DFT results

crystal	space group	theory	result
SrMgSn	Pnma	r2SCAN	44 component of the elastic stiffness tensor in Voigt notation 41.1 GPa; 55 component of the elastic stiffness tensor in Voigt notation 29.5 GPa; 66 component of the elastic stiffness tensor in Voigt notation 32.9 GPa
rhombohedral Sc4Ba3O9	R-3	HSE06	calculated E_g 5.09 eV
monoclinic Cu2Pd6Hf	C2/m	r2SCAN	reflectivity (450 nm) 54 %; reflectivity (550 nm) 59 %; reflectivity (633 nm) 62 %; reflectivity (650 nm) 62 %
hexagonal Co7V	P-6m2	r2SCAN	3d-projected electron count per V site in the occupied bands 3.9; barycentre of the filled part of the V 3d band referenced to the Fermi energy -2.69 eV; 3d-projected electron count per Co site in the occupied bands 7.8; barycentre of the filled part of the Co 3d band referenced to the Fermi energy -2.58 eV
tetragonal MgKAs	P4/nmm	r2SCAN+rVV10	11 component of the elastic stiffness tensor in Voigt notation 75.7 GPa; 12 component of the elastic stiffness tensor in Voigt notation 8.8 GPa; 13 component of the elastic stiffness tensor in Voigt notation 18.3 GPa; 33 component of the elastic stiffness tensor in Voigt notation 49.5 GPa; 44 component of the elastic stiffness tensor in Voigt notation 13.7 GPa; 66 component of the elastic stiffness tensor in Voigt notation 30.6 GPa
monoclinic RhSc3C4	C2/m	r2SCAN	spectral position of the reflectivity minimum 670 nm; reflectivity at the dip 42 %
tetragonal AlInAu2Sr	P4/nmm	r2SCAN	3p-projected electron count per Al site in the occupied bands 2.5; barycentre of the filled part of the Al 3p band referenced to the Fermi energy -3.10 eV
Cs4KLiGa2F12	R-3m	r2SCAN	effective hole mass parallel to the ab plane 44 m₀